Simulation summary

ordered Hf$_{0.5}$Zr$_{1.25}$Ti$_{0.25}$CN (space group C2/m) was studied in PBEsol, where its formation enthalpy equals -1.44 eV per atom. Within BEEF-vdW, the ordered In$_{0.8}$Ga$_{0.2}$As$_{0.2}$Sb$_{0.8}$(100) surface (space group I-4m2) (4.5-Å-thick slab) is found to have an ionization potential of 4.94 eV. the FeZn$_2$(010) surface (space group Cmcm) (13.9-Å-thick slab) was studied in MACE-MPA-0 (machine-learned potential), where its γ$_{surf}$ equals 0.98 J/m². Cr substituting for Nb (Cr$_{Nb}$) in ZrNbV$_2$Ge$_2$ (space group P4mm) (1/4 substitution) was studied in r2SCAN, where its energy of substitution equals 1.54 eV. ordered Cs$_2$PdTe$_{1.5}$Se$_{0.5}$ (space group Pm) was studied in HSE06, where its D$_{calc}$ equals 5.383 g/cm^3, its mean nearest-neighbour (NN) spacing equals 2.934 Å, its cell parameter a equals 7.068 Å, its unit-cell edge length b equals 4.024 Å, its lattice constant c equals 13.08 Å and its β (conventional cell) equals 90.44 °. Within revPBE0, Se substituting for I (Se$_{I}$) (site 3 of 3) in Ba$_4$PI$_5$ (space group P-1) (1/15 substitution) is found to have a theoretical E$_{LUMO}$ − E$_{HOMO}$ of 2.064 eV and a total magnetization of the cell of 1 μ_B. Within r2SCAN, CaPt2Au4 (space group I4/mmm) is found to have a formation enthalpy of -0.41 eV per atom. MoAl2Cu3 (space group C2) was studied in LDA, where its theoretical band-gap energy equals 0.00 eV. Ta$_3$Nb$_4$Mn (space group P4/mmm) was studied in HISS, where its theoretical band-gap energy equals 0.00 eV. Within HSE06, Hf substituting for Cu (Hf$_{Cu}$) in Cu3Au-type PtCu$_3$ (1/24 substitution) is found to have an energy of substitution of -1.98 eV. PrTlMo$_2$O$_8$ (space group P4/nnc) was studied in LDA+U+SOC (remark: doubtful), where its largest single-site spin moment (m$_{max}$) equals 1.853 μ_B. A neutral Tl vacancy (site 2 of 2) in FrTl3I4 (space group Cmmm) (32-atom cell, from the pure elements) was studied in BEEF-vdW (remark: doubtful: it includes the strain energy of another functional's geometry), where its E$_{form}$ equals 2.14 eV. A neutral Rh vacancy (V$_{Rh}$) (next to 3 Ga and 5 Sc) in Sc$_2$Rh$_3$Ga (space group P-3m1) (36-atom host supercell, chemical potentials taken from the elemental phases) was studied in PBEsol, where its E$_{form}$ equals 1.88 eV. Within SCAN, CdGePAs (space group I2$_1$2$_1$2$_1$) (remark: doubtful: it includes the strain energy of another functional's geometry) is found to have a formation enthalpy of -0.12 eV per atom. the YbGa(110) surface (space group Pm-3m) (5.0-Å-thick slab) was studied in WC (remark: doubtful: it includes the strain energy of another functional's geometry), where its γ$_{surf}$ equals 1.01 J/m². Within r2SCAN, In substituting for Y (In$_{Y}$) in BaYSe$_2$F (space group P4/mmm) (1/8 substitution) is found to have a cell parameter a of 5.559 Å, a lattice constant c of 4.357 Å, an average distance from the dopant site to its 2 nearest neighbors of 2.189 Å and a relative change in volume per atom of -0.983 %. CoPt2O6 (space group P-31m) was studied in PET-OMat-S (machine-learned potential), where its B$_0$ equals 132 GPa. Within HSE06, a neutral O vacancy (V$_{O}$) (next to 3 Co) in Co$_3$Ni$_2$O$_8$ (space group C2/m) (26 atoms/cell) is found to have a total magnetization of the cell of 8 μ_B and a largest single-site spin moment (m$_{max}$) of 1.835 μ_B. ThOI$_2$ (space group R3m) was studied in MACE-MPA-0+D3(BJ) (machine-learned potential), where its formation enthalpy equals -2.60 eV per atom. When ThOI2 (phase not stated) is measured, the formation enthalpy is -1000.8 kJ/mol (298.15 K). A neutral Ge vacancy (V$_{Ge}$) (next to 2 Ge, 4 Sc and 3 Y) in YScGe$_2$ (space group Pmc2$_1$) (32-atom host supercell, chemical potentials taken from the elemental phases) was studied in PBEsol, where its E$_{form}$ equals 2.43 eV. Within r²SCAN+SOC, a neutral Ga vacancy (V$_{Ga}$) (next to 6 Hf and 8 Pd) in HfPd$_3$Ga$_2$ (space group P-3m1) (36 atoms/cell) is found to have a DOS within ~0.4 eV of E$_F$ of 0.418 states/eV per atom. Within SCAN, Pb substituting for As (Pb$_{As}$) (site 1 of 2) in SrLaAs$_2$O$_8$ (space group I-4) (1/4 substitution) is found to have a DOS within ~0.4 eV of E$_F$ of 0.830 states/eV per atom. Within r2SCAN, Rb2PoBr6 (space group Fm-3m) is found to have a volume of 36.7 Å^3/atom. BaSrMgS$_2$Br$_2$ (space group Cmcm) was studied in PET-MAD-S 1.6 (machine-learned potential), where its volume equals 28.3 Å^3/atom. Within r²SCAN+SOC, the Ti$_2$IrGe$_2$(100) surface (space group P4/mnc) (12.8-Å-thick slab) is found to have a DOS within ~0.2 eV of E$_F$ of 0.577 states/eV per atom. Within r²SCAN+rVV10, ZrNiGe (space group Pnma) is found to have a volume of 15.4 Å^3/atom. Within r2SCAN, the ordered Sc$_{0.4}$In$_{0.4}$Ga$_{0.2}$N(100) surface (space group C2/m) (18.4-Å-thick slab) is found to have a mean nearest-neighbour (NN) spacing of 2.167 Å, a z$_{max}$ − z$_{min}$ of the slab's atomic positions of 17.41 Å and a min. internuclear distance of 1.888 Å. Within r2SCAN, As substituting for Se (As$_{Se}$) in a sheet of beryllium selenide (doped with 5.56% arsenic) (remark: doubtful) is found to have a work function of 5.74 eV. Ga substituting for Sn (Ga$_{Sn}$) (site 1 of 2) in Ni$_6$AuIn$_3$Sn$_2$ (space group Pmm2) (1/4 substitution) was studied in mBEEF, where its DOS within ~0.4 eV of E$_F$ equals 0.608 states/eV per atom. Within PBEsol+DMFT, Pd$_4$Se (space group P-42$_1$c) is found to have a maximum PM-phase persistent d-shell moment of 0.030 μ_B, a largest equal-time local magnetic moment of any d shell of 0.695 μ_B and a quasiparticle mass enhancement of 1.083. Within r2SCAN, the neutral P self-interstitial (P$_{i}$) in MnPt$_5$P (space group P4/mmm) (28-atom host supercell, chemical potentials taken from the elemental phases) is found to have an E$_{form}$ of 2.09 eV. Ag$_3$Au$_5$Ga$_6$ (space group Amm2) was studied in r2SCAN, where its DOS within ~0.4 eV of E$_F$ equals 0.331 states/eV per atom.